Crystal, Case, Method, Remark, Result
cleavage of N2H4* into NH2NH* and H* on the (111) face of iridium predosed with 2.5 Me-amd per square nanometre, "1.61 nm² cell, Me-amd: N,N'-dimethylacetamidinate", RPBE//rev-vdW-DF2, not checked against measurements, Δ_rE for separately adsorbed species 0.05 eV
reaction HCOOH* → HCO* + OH* on Rh(111) precovered with 1.9 (MeCp) per nm², supercell area of 1.57 nm², optB88-vdW//rev-vdW-DF2, not checked against measurements, Δ_rE for separately adsorbed species -0.19 eV
CH3CH(CH2)CH3 transfer from adsorbed Al(CH3CH(CH2)CH3)2Cl to the Al-terminated NiAl(100) surface to leave adsorbed Al(CH3CH(CH2)CH3)Cl, -, rev-vdW-DF2, this method puts whole depositions too far uphill, Δ_rE for separately adsorbed species -0.51 eV
"Si(100)-(2×1), with one Cl on each dimer atom", "etch step (*Si)2(*SiCl)SiCl + Br(g) → Si-Br-Si, with the radical bridging the two atoms whose bond has parted (Br• breaking the Si-Si dimer bond), 1.18 nm² cell", HSE06-D3(BJ)//r2SCAN+rVV10, not checked against measurements; its electronic state is in doubt; other bonds change too; without the halogen atom's spin-orbit coupling, E(product) − E(separated reactants) -0.95 eV